When TcOsAl₂ in P4/nmm is calculated with PBEsol, the density is 10.35 g/cm³ and the states at Fermi level is 0.39 per eV per atom.
We ran r2SCAN on NaLiAgSn in F4̄3m and found that its volume is 20.0 Å³/atom.